Computed values

| compound | space group | system | functional | remark | result |
|---|---|---|---|---|---|
| individual ruthenium atom adsorbed on the (111) surface of rhodium under an equibiaxial compressive strain of 1.5% | - | - | PBEsol | the same calculation in r2SCAN+rVV10 missed its lab check on metal adatoms | energy change on adsorbing an isolated atom on the surface (negative if bound) -5.255 eV |
| Magnéli phase Ti6O11 | P-1 | - | rev-vdW-DF2 | has imaginary modes; open d shells are described poorly without a U | nearest-neighbour O-O distance 2.583 Å; d_min(O-Ti) 1.851 Å; nearest-neighbour Ti-Ti distance 2.816 Å |
| clean Si(100)-p(2×2) with buckled dimers | - | etch step (*Si)2(*SiCl)SiCl → the surface without it + SiCl2(g) (SiCl2 leaving, with its neighbour's Cl; once the site has reacted with 1 Cl2), periodic surface cell, 1.18 nm² in area | RPBE//r2SCAN+rVV10 | r2SCAN+rVV10 missed its lab check on barriers; for the first to leave a perfect terrace; it's only for a move to another site; the saddle may be that of another motion | ΔE‡ 3.03 eV; reverse activation energy from the adsorbed products 0.72 eV; highest overall barrier between any state and a later state, with the desorption step counted 4.18 eV |
| H-transfer step from adsorbed CHCHCO to the Ru(0001) surface, CHCHCO* → CCHCO* + H* | - | - | RPBE//rev-vdW-DF2 | not checked against measurements | surface reaction energy ΔE, each adsorbate in its own cell -0.16 eV |
| NF3 adsorbed on amorphous InGaZnO4 with 6.9 OH per nm² | - | coverage 0.86 per nm², intact | r2SCAN+rVV10 | not checked against measurements; one small patch, and a learned potential made the glass; the surface is metastable, as it has a lower form; at best metastable, as a reacted form is lower in r2SCAN+rVV10 | adsorption energy E_ads (negative = exothermic) -0.38 eV |
| gas-phase reaction Al(CH3CH(CH3)O)(CH3)2 + Si(OCH3)(OSiH3)3 → Al(OSi(OSiH3)3)(CH3)2 + CH3CH(CH3)OCH3 | - | second reactant: a molecular model of a methoxy group; surface modeled: silica | ωB97X-D3(BJ) | the new group bends back onto the metal, which a surface may not allow | Al–O internuclear separation for the new bond in the first-listed product 1.73 Å; MBO of the newly formed Al–O bond in product 1 1.01; Hirshfeld stockholder charge on the first product's aluminum atom 0.56 e |
| CH2CCH* → CH2* + CHC* on Si-terminated NiSi2(111) | - | - | RPBE//rev-vdW-DF2 | not checked against measurements | surface reaction energy ΔE, each adsorbate in its own cell 1.05 eV |
| hydrogen-free a-SiOC containing 9 at.% carbon (Si42C10O64 cell) | - | one Kr atom | transition-state theory on r2SCAN+rVV10 | not checked against measurements; the glass is a bond-switching model; uncertain by an order of magnitude or more; a real film may be far more permeable | base-10 logarithm of the dilute-gas permeability P in mol/(m s Pa) at 200 °C, median across 5 cells -29.0; base-10 logarithm of the dilute-gas permeability P in mol/(m s Pa) at 400 °C, median across 5 cells -24.6; base-10 logarithm of the dilute-gas permeability P in mol/(m s Pa) at 900 °C, median across 5 cells -20.2 |